Computed values

When an In atom (bonded to 4 O; to 5 O without the defect; 2.61 Å from the defect) at interstitial H (charge +1; as a hydroxyl; nearest metals Zn at 2.5 Å, In at 2.5 Å, In at 2.6 Å, Ga at 2.7 Å and In at 3.1 Å) in amorphous 2:1:1 indium-gallium-zinc oxide is calculated with DFT-r2SCAN (remark: such values missed their lab check, which had only other elements; a learned potential made the glass), the quadrupole coupling constant C_Q of ¹¹⁵In is 232 MHz and the asymmetry parameter η of the electric field gradient tensor is 0.72.

When a Si dangling bond (backed by two Si and one O) with added F near the interface of HfO2/SiO2 on Si(001) (in the silicon layer, 0.5 Å away from interface 4 with SiO₂, bottom (001) face) is calculated with DFT-HSE06 (remark: one site in one model; the site was built around H, so may be tight; a lower structure may be missing; not checked against measurements), the energy released on binding a free F atom, with the defect in charge state 0 both before and after is 6.23 eV, the binding energy Eb with respect to a free F atom (EF at the Si VBM, Eb > 0 if bound) is 5.98 eV, the binding energy referenced to a single F atom in vacuum (Fermi level midway between the Si VBM and CBM, positive for exothermic binding) is 6.23 eV and the E_bind (isolated F atom reference, EF = E_CBM(Si), > 0 if bound) is 6.19 eV.

We ran DFT-HSE06 on Sb on N's site in beta-Si3N4 in P63/m (charge +1, spin 1/2, on the N site with 3 Si at a mean 1.74 Å, about Cs symmetry, nucleus: N with 3 Si at 1.72 to 1.76 Å, 2.87 Å from the atom with the most spin, mean of 2 alike) (remark: this charge is never the stable one) and found that its ¹⁴N principal hyperfine coupling constant (smallest in magnitude) is 9.44 MHz, its ¹⁴N A-tensor eigenvalue of intermediate magnitude is 9.57 MHz, its largest-magnitude principal component of the nitrogen-14 hyperfine interaction is 17.6 MHz and its part of the ¹⁴N hyperfine constant a_iso due to core-electron spin polarization is -2.45 MHz.

When Si-site Sc substitution at the I3 (T2) fault lying in the (0001) plane of Si in P6₃/mmc, hexagonal (q = -1) is calculated with r2SCAN (VASP) (remark: not checked against measurements; a lower structure may be missing), the segregation energy at the site closest to the fault plane (negative = bound) is 0.125 eV and the segregation energy at the lowest-energy site near the fault (negative = bound) is 0.043 eV.

We ran binary-encounter-Bethe (BEB) theory on Hartree-Fock orbitals with an ωB97M-V threshold on gaseous TaHCl (name: chlorohydridotantalum) (remark: not checked against measurements; Hartree-Fock's electronic state may differ from DFT's; a ground state's spin is unsure) and found that its total electron impact ionisation cross-section at 8 eV is 0.0326 Å², its total electron impact ionisation cross-section at 10 eV is 0.407 Å², its total electron impact ionisation cross-section at 12 eV is 1.00 Å², its total electron impact ionisation cross-section at 15 eV is 2.46 Å², its total electron impact ionisation cross-section at 20 eV is 4.82 Å² and its total electron impact ionisation cross-section at 30 eV is 7.40 Å².

We ran DFT-r2SCAN on an O atom (bonded to 1 In and 2 Zn; 2.78 Å from the defect) at interstitial H (charge -1; as H on metal; nearest metals In at 1.8 Å, In at 1.9 Å, Zn at 2.2 Å, Zn at 2.9 Å and Zn at 3.2 Å) in amorphous 1:1:2 indium-gallium-zinc oxide (remark: not checked against measurements; a learned potential made the glass; usually not the lowest form at this charge; includes a lasting rearrangement of the glass; without the cell's charged background, about 0.2 eV higher per unit of positive charge; with the core hole its sign may differ) and found that its O 1s XPS binding energy shift (initial-state approximation) referenced to the mean of all O sites in the defect-free film is -0.41 eV and its ΔEB(O 1s, initial state) with respect to the same site in the defect-free cell is -0.20 eV.

When the reaction MoO2Cl2 → MoO2Cl* + Cl* at a full inhibitor layer of butylphosphonic acid (bound by BuPO3H2 → PC4H10O3* + ½ H2; 5.9 per nm²) on bare Mo(110) (1.54 nm² cell, gas at 10 Pa) is calculated with transition-state theory on r2SCAN+rVV10 (remark: not checked against measurements; from a constrained structure, not a true saddle; its electronic state is in doubt; the adsorbed precursor is ionized, so this holds only at about one per cell; the final products' energy is unknown; the inhibitors move aside, over an unknown barrier; with estimated vibrations), the log10(net TOF / s⁻¹) at 250 °C, without competing reactions is -47.7, the log10(net TOF / s⁻¹) at 400 °C, without competing reactions is -37.3 and the log10(net TOF / s⁻¹) at 550 °C, without competing reactions is -30.7.

We ran unimolecular rate theory on ωB97M(2)//PBE0-D3(BJ) on gaseous Cu(hfac)(vtms) (10 Pa in 100 Pa of N2, hfac: hexafluoroacetylacetonate, vtms: vinyltrimethylsilane, SiC5H12) (remark: the same calculation in ωB97M-V missed its lab check on main-group rates) and found that its decadic logarithm of the maximum total rate coefficient for single-step unimolecular decomposition in s⁻¹ at 100 °C is -7.9, its decadic logarithm of the maximum total rate coefficient for single-step unimolecular decomposition in s⁻¹ at 200 °C is -2.0, its decadic logarithm of the maximum total rate coefficient for single-step unimolecular decomposition in s⁻¹ at 300 °C is 1.8, its decadic logarithm of the maximum total rate coefficient for single-step unimolecular decomposition in s⁻¹ at 400 °C is 4.5 and its lower bound on the temperature at which the total one-step unimolecular decomposition rate reaches 0.01 s⁻¹ is 200 °C.

We ran harmonic transition-state theory on optB88-vdW//rev-vdW-DF2 on the adsorbed-state dissociation Co(CH₃N(CH₃)CH₂CHN(CH₃)CH₃)* → Co* + CH₃N(CH₃)CH₂CHN(CH₃)CH₃* on CoAl(110) terminated by both Al and Co (remark: the same calculation in rev-vdW-DF2 missed its lab check on barriers) and found that its log10 of the forward rate coefficient in s⁻¹ at 200 °C is -2.5, its log10 of the forward rate coefficient in s⁻¹ at 300 °C is 0.0 and its log10 of the forward rate coefficient in s⁻¹ at 400 °C is 1.7.

When a substitutional manganese impurity at the gallium site in ZnGaInO₄ in P2/m, monoclinic (Ga and Zn ordered in rows, charge +1, spin 3/2, about Cs symmetry, nucleus: O with 1 Mn at 1.85 Å, 1 Ga at 1.90 Å and 1 Zn at 2.07 Å, 1.85 Å from the atom with the most spin, mean of 2 alike) is calculated with DFT-HSE06, the smallest-magnitude principal value of the ¹⁷O hyperfine tensor is -1.47 MHz, the ¹⁷O A-tensor eigenvalue of intermediate magnitude is -14.7 MHz, the ¹⁷O A-tensor eigenvalue of largest magnitude is -15.6 MHz and the core correction A1c to the ¹⁷O Fermi-contact hyperfine coupling is 0.93 MHz.

When hexafluoroacetylacetone (enol) adsorbed on chlorinated rutile TiO2(110), with 2.6 terminal Cl and 2.6 bridging Cl per nm² (molecularly adsorbed at 0.87 per nm²) is calculated with ωB97M-V//r2SCAN+rVV10 (remark: not checked against measurements; depends on the slab's thickness), the binding energy to the surface (negative if bound) is -1.30 eV.

We ran DFT-PBEsol on Ge-substituted α-PbO₂-type TiO₂ (3 Ge_Ti per 8 f.u.) (one special quasirandom structure, stress-free) (remark: the same calculation in r2SCAN+rVV10 missed its lab check; these methods wrongly put other TiO2 phases below rutile; the α-PbO2-type cell's phonons weren't tested) and found that its E − E_rutile is -8.1 meV per formula unit.

We ran DFT (LDA) on AbC AcB-stacked antiparallel bilayer SnSe₂ (site letters run upward, cations lowercase and anions uppercase, doped between two symmetric gate electrodes, Fermi statistics at 300 K, nuclei fixed) (remark: not checked against measurements; rough if the carriers fill a light pocket) and found that its Fermi level position with respect to the VBM for 3×10¹³ holes/cm² is 0 meV, its Fermi level position with respect to the VBM for 1×10¹³ holes/cm² is 36 meV, its Fermi level position with respect to the VBM for 0.3×10¹³ holes/cm² is 70 meV, its Fermi level (CBM set to zero) when doped with 0.3×10¹³ electrons per square centimetre is -36 meV, its Fermi level (CBM set to zero) when doped with 1×10¹³ electrons per square centimetre is 5 meV and its Fermi level (CBM set to zero) when doped with 3×10¹³ electrons per square centimetre is 67 meV.

We ran DFT-r2SCAN on marcasite-type NiAs₂ (r²SCAN geometry, c < a < b setting) and found that its resistivity–mean free path product for transport along a, constant-λ approximation is 17.9 ×10⁻¹⁶ Ω m², its ρλ along the b axis at constant λ is 17.8 ×10⁻¹⁶ Ω m², its product of bulk resistivity and electron mean free path for current along c, with constant mean free path is 14.5 ×10⁻¹⁶ Ω m² and its ρ0λ from the directionally averaged conductivity in the constant-mean-free-path approximation is 16.6 ×10⁻¹⁶ Ω m².

We ran HISS + transition-state theory with r2SCAN prefactors on interstitial H in non-crystalline In-Zn oxide of metal ratio In:Zn = 5:1 (174-atom supercell, sample 4) (remark: a learned potential made the glass; the activation energy is too high, to judge by measurements) and found that its activation energy of diffusion for the defect in the +1 charge state, 100–400 °C is 1.56 eV and its log10 of the diffusion pre-exponential factor D0 in cm²/s, charge state +1, 100 to 400 °C is -0.7.

We ran LAK on r2SCAN geometries on an O atom (bonded to 4 Zn; 2.82 Å from the defect) at an O vacancy holding one H (charge -1; as H on metal; the missing O was bonded to 1 Ga and 3 Zn; nearest metals Ga at 1.7 Å, Zn at 2.0 Å, Zn at 2.5 Å, Zn at 2.6 Å and Zn at 3.3 Å) in amorphous 1:1:4 indium-gallium-zinc oxide (remark: such values missed their lab check; a learned potential made the glass; it may ionize in a larger cell; metals trap two of the electrons, and in HSE06 such forms are almost never as stable as charge +1; includes a lasting rearrangement of the glass; the sign means little, as η is near 1) and found that its C_Q(¹⁷O) is -2.51 MHz.

When the reaction MoCl5 → MoCl4* + Cl* at a full inhibitor layer of 1,2,4-triazole (bound by triazole → C2H2N3* + ½ H2; 5.6 per nm²), less one molecule per cell, on clean (100) surface of TiN (1.78 nm² periodic slab, gas held at 10 Pa) is calculated with transition-state theory on rev-vdW-DF2//r2SCAN+rVV10 (remark: not checked against measurements; from a constrained structure, not a true saddle; its electronic state is in doubt; with estimated vibrations), the common logarithm of the rate coefficient for the reverse process (per second) at 400 °C is 12.0.

We ran DFT-PBEsol on Al₃Pt₂ in P-3m1, trigonal (structure optimized with r2SCAN) and found that its average Fermi velocity is 10.3 ×10⁵ m/s.

We ran LAK on r2SCAN geometries on a Ga atom (neighbours O at 1.82, 1.83, 1.83 and 1.88 Å; nearest metal Ga at 3.03 Å; 2.47 Å from the defect) at interstitial H (charge 0; as H on metal; nearest metals Zn at 1.8 Å, Zn at 1.9 Å, Ga at 2.5 Å, Ga at 3.2 Å and Zn at 3.5 Å) in amorphous Ga-Zn oxide (Ga:Zn = 1:1) (remark: a learned potential made the glass; the structure isn't a minimum in HSE06; this form is never the stable one in HSE06) and found that its l = 0 component of the spin population in the atom's PAW augmentation sphere is -0.002 electrons, its p-orbital spin population in the atom's PAW sphere is -0.004 electrons and its nd↑ − nd↓ in the atom's PAW sphere is -0.001 electrons.

We ran DFT-r2SCAN on an In atom (bonded to 6 O; 3.38 Å from the defect) at an O vacancy holding two H (charge +2; as one H on metal and a hydroxyl; the missing O was bonded to 1 In, 1 Ga and 2 Zn; nearest metals Ga at 1.8 Å, Zn at 2.1 Å, In at 2.5 Å, Zn at 2.9 Å and Zn at 3.5 Å) in amorphous 4:2:3 indium-gallium-zinc oxide (remark: not checked against measurements; a learned potential made the glass; without the cell's charged background, about 0.2 eV higher per unit of positive charge; with the core hole its sign may differ) and found that its In 1s XPS binding energy shift (initial-state approximation) referenced to the mean of all In sites in the defect-free film is -0.21 eV and its ΔEB(In 1s, initial state) with respect to the same site in the defect-free cell is 0.07 eV.

We ran rev-vdW-DF2 on adsorbed RuO(hfac) on ruthenium (0001) (hfac: hexafluoroacetylacetonate) and found that its d_min(Ru_ads-Ru_surf) is 2.31 Å, its shortest O–Ru bond length between adsorbate and surface is 2.02 Å, its shortest C–Ru bond length between adsorbate and surface is 2.11 Å, its longest intra-adsorbate Ru-O bond length is 1.96 Å, its longest intra-adsorbate O-C bond length is 1.38 Å and its longest C-C bond length in the adsorbate is 1.53 Å.

We ran r2SCAN with half a core hole on an O atom (neighbours Ga at 1.84 Å (which has 4 O), In at 2.11 Å (5 O), In at 2.21 Å (6 O); 2.57 Å from the defect) at an O vacancy (charge 0; the missing O was bonded to 2 In and 2 Ga; nearest metals Ga at 1.8 Å, In at 1.9 Å, Ga at 2.2 Å, In at 2.7 Å and Ga at 3.3 Å) in amorphous In-Ga mixed oxide with a molar In-to-Ga ratio of 3:1 (smeared by 1 eV, energy axis anchored to the peak position measured for ZnO) (remark: such values missed their lab check; a learned potential made the glass; it may ionize in a larger cell) and found that its E_onset (O K-edge, σ = 0.25 Mb) is 531.59 eV, its spectral centroid Ec of the oxygen K-edge absorption in the range 528 to 548 eV is 538.59 eV, its photon energy of the 1st of 3 absorption maxima at the oxygen K edge is 533.5 eV, its position of the 2nd of 3 oxygen K-edge absorption peaks is 537.6 eV and its O K-edge photoabsorption peak location (no. 3 of 3) is 543.2 eV.

We ran ωB97M-V//PBE0-D3(BJ) on the gas-phase reaction CH3CH2I → C2H4 + HI (remark: this method missed its lab check on main-group barriers) and found that its enthalpy barrier at 298 K for one step is 228.4 kJ/mol.

When a substitutional lanthanum impurity at the aluminum site in sapphire (Al₂O₃) (charge q = 0, with off-site relaxation of La, n_def = 1×10²⁰ cm⁻³, T = 300 K, relaxation-time approx.) is calculated with PBEsol (partly with r2SCAN force constants) + T-matrix and Boltzmann transport (remark: the same calculation in r2SCAN missed its lab check; may not be converged in the phonon mesh), the ν at 50% cumulative κL is 5.0 THz and the phonon mean free path ℓ at which the normalised accumulated κ is 50% is 31 nm.